{"compound": "α-cristobalite SiO₂(101) slab terminated by 2.4 Me3SiO and 2.4 OH groups per nm² of surface", "system": "surface C atom (bonded to 3 H, and to N of the adsorbate; 5.4 Å above the adsorbate-free surface's top heavy atom) beside reacted Sn(NMe2)4 (split into C4H12N2Sn (with no bond to the surface), C2H6N (on Si) and C3H9N (with CH3 from the slab, with no bond to the surface)), surface coverage 0.61 nm⁻²", "method": "PBEsol ΔSCF on r²SCAN+rVV10 geometries", "remark": "its lab check passed, but had no case like this; one of several forms of this termination; other products may be lower", "C 1s core-level binding energy (CLBE, from the surface's pre-adsorption vacuum level, aligned to one measured peak) [eV]": 290.72}
{"compound": "(2×2) phase of fcc-site O on Ir(111) at 1/4 ML coverage", "system": "C atom (in CO; bonded to O, and to 3 Ir of the surface) of reacted Mo(CO)6 (split into C5MoO5 (on Ir and O) and CO (on Ir)), surface coverage 0.98 nm⁻²", "method": "RPBE ΔSCF on r²SCAN+rVV10 geometries", "remark": "its lab check passed, but had no case like this; other products may be lower", "binding energy E_b of the carbon 1s level with respect to the Fermi energy after calibration to one experimental line [eV]": 285.44}
{"compound": "clean (001) face of TiSi₂ in the C54 structure", "system": "C atom (bonded to H, C and N) of intact adsorbed pyridine, surface coverage 0.64 nm⁻²", "method": "RPBE ΔSCF on r²SCAN+rVV10 geometries", "remark": "its lab check passed, but had no case like this; the thin slab distorts; the surface is metastable, as it has a lower form", "binding energy E_b of the carbon 1s level with respect to the Fermi energy after calibration to one experimental line [eV]": 284.74}
{"compound": "pristine NiAl(110)", "system": "C atom (bonded to F, and to 2 Ni and 2 Al of the surface) of intact adsorbed CF, surface coverage 1.08 nm⁻²", "method": "r²SCAN ΔSCF on r²SCAN+rVV10 geometries", "remark": "its lab check passed, but had no case like this; at best metastable, as a reacted form is lower", "binding energy E_b of the carbon 1s level with respect to the Fermi energy after calibration to one experimental line [eV]": 284.41}